{"compound": "NbV₂Zn₃", "space_group": "C2/m, no. 12", "system": "with the lattice vectors of NbV₂Al₃", "method": "WC", "computed E_gap [eV]": 0.00}
{"compound": "Si₂C₃", "space_group": "C2/m, no. 12", "method": "DFT (LDA)", "computed E_gap [eV]": 0.88}
{"compound": "B₃As₂Sb", "space_group": "I4̄m2, no. 119", "system": "ε_biax = -1% in the (001) plane", "method": "evGW0@r²SCAN", "computed E_gap [eV]": 1.43}
{"compound": "SrCaSc2P2O2", "space_group": "Pm", "method": "hybrid DFT (HSE06)", "computed E_gap [eV]": 2.37}
{"compound": "In₃AlPAs₃", "space_group": "R3m, no. 160", "method": "DFT (LDA)", "computed E_gap [eV]": 0.24}
{"compound": "Sr₄SiGeO₈", "space_group": "F222, no. 22", "system": "[100], [001] shear strain component = +0.75%", "method": "DFT (PBEsol)", "computed E_gap [eV]": 3.65}
{"compound": "ScCuSeTe", "space_group": "R3̄m, no. 166", "method": "hybrid DFT (HSE06)", "computed E_gap [eV]": 1.37}
{"compound": "L21 MnRh₂Ge", "method": "DFT (PBEsol)", "computed E_gap [eV]": 0.00}
{"compound": "V2Sn3S7Se3", "space_group": "P3m1", "method": "HSE06+D3(BJ)", "computed E_gap [eV]": 0.00}
{"compound": "Sc₆YGaO₁₂", "space_group": "R3̄, no. 148", "method": "hybrid DFT (HSE06)", "computed E_gap [eV]": 6.10}
{"compound": "ZrTiBSe", "space_group": "P6̄m2, no. 187", "method": "LAK", "computed E_gap [eV]": 0.00}
{"compound": "Rb₂TlInBr₄", "space_group": "P2/m, no. 10", "method": "evGW@r²SCAN", "computed E_gap [eV]": 5.04}
{"compound": "Ti₃RuAl₂N₂", "space_group": "P3m1, no. 156", "method": "WC", "computed E_gap [eV]": 0.00}
{"compound": "Co₄Pd", "space_group": "Immm, no. 71", "method": "GAM", "computed E_gap [eV]": 0.00}
{"compound": "Cu₂CdGeTe₄", "space_group": "I4̄2m, no. 121", "system": "uniaxially strained by +1.6% along [001]", "method": "ωB97X", "computed E_gap [eV]": 4.67}
{"compound": "Na₂Al₂OSe₃", "space_group": "C2, no. 5", "method": "hybrid DFT (HSE06)", "computed E_gap [eV]": 3.15}
{"compound": "Au₂InGaS₄", "space_group": "I4̄, no. 82", "system": "with the lattice vectors of Ag₂InGaS₄", "method": "SCAN0", "computed E_gap [eV]": 1.38}
{"compound": "NbReSeTe₃", "space_group": "P3m1, no. 156", "method": "optB88-vdW", "computed E_gap [eV]": 0.00}
{"compound": "ScGaAlN₃", "space_group": "I4mm, no. 107", "method": "PBE0", "computed E_gap [eV]": 2.73}
{"compound": "VNbW₂C₂", "space_group": "Pm, no. 6", "system": "with the lattice vectors of TaNbW₂C₂", "method": "hybrid DFT (HSE06)", "computed E_gap [eV]": 0.00}
{"compound": "PtTe5", "space_group": "Cmmm", "system": "at 3 GPa", "method": "hybrid DFT (HSE06)", "computed E_gap [eV]": 0.00}
{"compound": "ZrPt2S2Se4", "space_group": "C2/m", "method": "r²SCANh", "computed E_gap [eV]": 1.24}
{"compound": "NaLiZn₂I₆", "space_group": "Cm, no. 8", "method": "r²SCAN0", "computed E_gap [eV]": 4.55}
{"compound": "LiPtF₆", "space_group": "R3̄, no. 148", "method": "HSE12", "computed E_gap [eV]": 0.00}